Simulation summary

[PBEsol] hexagonal dilithium peroxide, -1.5% [11-20] uniaxial strain: elastic strain energy = 1.067 meV/atom, uniaxial tensile stress (negative in compression) = -2.381 GPa
[HSE06] B2 MnPd, (001) biaxial strain, ε_∥ = +2.4%, ε_⊥ = 0 (remark: not the ground state; doubtful): elastic strain energy = 8.696 meV/atom
[LDA] MgCdZn₂Se₂S₂ (C2, monoclinic), biaxially strained by -2.25% in the (001) plane: elastic strain energy = 6.094 meV/atom, average in-plane stress (tensile positive) = -1.909 GPa
[SCAN+rVV10] boron nitride (P-6m2, hexagonal), +1.5% axial strain along [0001] at fixed cross-section: elastic strain energy = -0.243 meV/atom, uniaxial tensile stress (negative in compression) = 0.474 GPa
[PBEsol+D3(BJ)] cubic perovskite CsHgF₃, biaxially strained by -3.6% in the (111) plane: elastic strain energy = 7.453 meV/atom, average in-plane stress (tensile positive) = -1.814 GPa
[r²SCAN+D3(BJ)-ATM] CdIn₄P₄Se (R3m, rhombohedral), +1.2% shear deformation between [1-100] and [11-20]: elastic strain energy = 0.396 meV/atom, shear stress τ = 0.406 GPa
[PET-OMAD-S (machine-learned potential)] Mg₅ZnO₆ (P-6m2, hexagonal), (11-20) biaxial strain, ε_∥ = +2%, ε_⊥ = 0: elastic strain energy = 7.912 meV/atom, average in-plane stress (tensile positive) = 5.464 GPa
[r2SCAN] orthorhombic barium silicide, (010) biaxial strain, ε_∥ = +1.6%, ε_⊥ = 0: elastic strain energy = 3.454 meV/atom, average in-plane stress (tensile positive) = 1.115 GPa
[PET-OMat-S (machine-learned potential)] ordered AlP₀.₇₅As₀.₂₅ (Amm2, orthorhombic), (010) biaxial strain, ε_∥ = -4.5%, ε_⊥ = 0: elastic strain energy = 56.03 meV/atom, average in-plane stress (tensile positive) = -10.05 GPa
[rVV10] MgZnPb₂Br₈ (C2/m, monoclinic), -1.5% [010] uniaxial strain: elastic strain energy = 0.764 meV/atom, uniaxial tensile stress (negative in compression) = -0.535 GPa
[LDA] Rb2LiBi (Cmcm), +1% biaxial strain in the (001) plane: elastic strain energy = 0.570 meV/atom, average in-plane stress (tensile positive) = 0.272 GPa
[SG4] Ca₂Au₂AsP (P3m1, trigonal), +5.4% shear deformation between [0001] and [11-20]: elastic strain energy = 5.788 meV/atom, shear stress τ = 1.643 GPa
[r2SCAN] In7P2As2Sb3 (R3m), +2.4% uniaxial strain along [0001], other dimensions held: elastic strain energy = 5.370 meV/atom, uniaxial tensile stress (negative in compression) = 2.311 GPa
[Tersoff (force field)] low cristobalite (silicon(IV) oxide), biaxially strained by -1% in the (110) plane: elastic strain energy = 0.655 meV/atom, average in-plane stress (tensile positive) = -0.689 GPa
[revTPSS] AgSc2AsSe2 (I-4m2), +1% uniaxial strain along [100]: elastic strain energy = 0.186 meV/atom, uniaxial tensile stress (negative in compression) = 0.182 GPa
[MACE-MPA-0 (machine-learned potential)] In₂GaAl₂P₅ (I-4m2, tetragonal), +2.25% shear deformation between [110] and [001]: elastic strain energy = 1.824 meV/atom, shear stress τ = 1.129 GPa
[PBEsol] Ti3InN (Pm-3m), +4.5% uniaxial strain along [001] (remark: doubtful): elastic strain energy = 4.045 meV/atom
[r2SCAN] chalcopyrite ZnSiSb₂, (100) biaxial strain, ε_∥ = +1%, ε_⊥ = 0: elastic strain energy = 2.200 meV/atom, average in-plane stress (tensile positive) = 1.250 GPa
[PET-OMat-S (machine-learned potential)] LuCoIrGe₂ (I-4m2, tetragonal), biaxially strained by +1.5% in the (001) plane: elastic strain energy = 5.188 meV/atom, average in-plane stress (tensile positive) = 3.252 GPa
[MACE-MPA-0 (machine-learned potential)] molybdenum mononitride (P6₃/mmc, hexagonal), -0.5% [0001] uniaxial strain: elastic strain energy = 0.575 meV/atom, uniaxial tensile stress (negative in compression) = -3.721 GPa
[rigid-ion Morse (force field)] SnSiO4 (Cmmm), +2% biaxial strain in the (010) plane: elastic strain energy = 16.41 meV/atom, average in-plane stress (tensile positive) = 12.51 GPa
[PBEsol] high-temperature hexagonal barium aluminum oxide, +1.5% [1-100] uniaxial strain: elastic strain energy = 1.079 meV/atom, uniaxial tensile stress (negative in compression) = 1.555 GPa
[PBEsol] Zn₃MoO₆ (R3, rhombohedral), biaxially strained by +1% in the (0001) plane: elastic strain energy = 1.765 meV/atom, average in-plane stress (tensile positive) = 2.563 GPa
[vdW-DF-C09] Mg₂Pb₂SnS₅ (R3m, rhombohedral), -1.2% [0001] uniaxial strain: elastic strain energy = 0.778 meV/atom, uniaxial tensile stress (negative in compression) = -0.903 GPa